Computed values

Ti diffusion along the Σ5 (310)[001] symmetric tilt grain boundary in fcc Ir; DFT-PBEsol (remark: the same calculation in r2SCAN missed its lab check); E(substitutional Ti) − E(most stable Ti state there): 0.00 eV; relative stability of the Ti_Ir–V_Ir pair (energy above the most stable Ti state there): 1.65 eV; ΔE of the Ti interstitial or interstitialcy vs. the most stable Ti configuration there: 1.54 eV
Ti diffusion along the coincidence interface of Mo(110) with β-Si3N4(0001), matched at 15:2 surface cells, rotated by 19.5°, Si3N4 strained by 3.6% and 1.5%; DFT-PBEsol (remark: the same calculation in r2SCAN missed its lab check; an idealized interface); E(substitutional Ti) − E(most stable Ti state there): 0.00 eV; relative stability of the Ti_Mo–V_Mo pair (energy above the most stable Ti state there): 0.94 eV; ΔE of the Ti interstitial or interstitialcy vs. the most stable Ti configuration there: 0.40 eV